Computed values

compound	space group	case	method	remark	result
inward diffusion of S at the Ir(111) surface	-	1.7 S atoms/nm², from its most stable site on the surface to that up to 2.15 Å deep	RPBE on rescaled rev-vdW-DF2 geometries	not checked against measurements	effective barrier for the overall process, ZPE not included 4.12 eV
reaction CoCp2* → Co(Cp)* + (Cp)* on Co(0001)	-	-	r2SCAN+rVV10//rev-vdW-DF2	this method puts whole depositions too far uphill	reaction energy at infinite separation of the adsorbed species -1.70 eV
L12 TaRh₃	Pm3̄m, cubic	-	PBEsol + Boltzmann transport	the same calculation in r2SCAN missed its lab check	electron-phonon resistivity ρ_e-ph at T = 295 K 7.93 micro-ohm cm; electron-phonon resistivity ρ_e-ph at T = 373 K 10.3 micro-ohm cm; electron-phonon resistivity ρ_e-ph at T = 673 K 19.2 micro-ohm cm
gas-phase reaction SnCl3(OiPr) → SnCl3(OH) + propene	-	-	PBE0-D3(BJ)	-	absolute value of the TS imaginary frequency 1342 cm⁻¹; TS C-H bond distance (cleaving bond) 1.272 angstrom; TS O-C bond distance (cleaving bond) 2.104 angstrom; O···H separation in the TS structure for the nascent bond 1.379 angstrom
bare W(110)	-	reaction TaCl5 → TaCl4* + Cl* at a full inhibitor layer of (dimethylamino)trimethylsilane (bound by SiMe3(NMe2) → SiC5H14N* + ½ H2; 2.0 per nm²), less one molecule per cell,, 1.48 nm² cell	r2SCAN+rVV10	-	reacting Ta-Cl distance at the transition state 3.10 angstrom; reacting Ta-W distance at the transition state 3.23 angstrom; reacting Cl-W distance at the transition state 2.49 angstrom
gas-phase reaction BCl2(NH2) → BCl2 + NH2	-	-	a collision-limit estimate on CCSD(T)//PBE0-D3(BJ)	not checked against measurements	upper-limit estimate of log10(k_∞ / s⁻¹) at T = 200 °C -42.9; upper-limit estimate of log10(k_∞ / s⁻¹) at T = 300 °C -32.1; upper-limit estimate of log10(k_∞ / s⁻¹) at T = 400 °C -24.6
a-In–Ga–Zn–O with cation ratio In:Ga:Zn = 1:3:2	-	Zn atom (neighbours O at 1.92, 1.94 and 2.05 Å; nearest metal Ga at 2.70 Å; 2.34 Å from the defect) at an O vacancy (charge +1; the missing O was bonded to 1 In, 1 Ga and 1 Zn; nearest metals In at 2.3 Å, Zn at 2.3 Å, Ga at 2.6 Å, Zn at 3.2 Å and Ga at 3.6 Å)	r²SCAN	not checked against measurements; a learned potential made the glass; it may ionize in a larger cell; the isotropic part lacks core polarization; this form is never the stable one in HSE06	isotropic part of the ⁶⁷Zn hyperfine interaction 192 MHz; ⁶⁷Zn hyperfine principal value (smallest in magnitude) 185 MHz; principal ⁶⁷Zn hyperfine coupling constant of intermediate magnitude 186 MHz; largest-magnitude ⁶⁷Zn A-tensor principal component 203 MHz
wurtzite AlN alloyed with Mg and Zr at 8.33% and 8.33% of the cation sites, respectively	-	(0001) film, +3% epitaxial strain, one Al₄₀Mg₄Zr₄N₄₈ SQS supercell	r2SCAN+rVV10	-	mean Born effective charge of Al, ⊥ c 2.58 e; mean Z*_zz of Al (z ∥ c) 2.79 e; mean Born effective charge of Mg, ⊥ c 1.83 e; mean Z*_zz of Mg (z ∥ c) 2.11 e; mean Born effective charge of Zr, ⊥ c 3.76 e; mean Z*_zz of Zr (z ∥ c) 4.36 e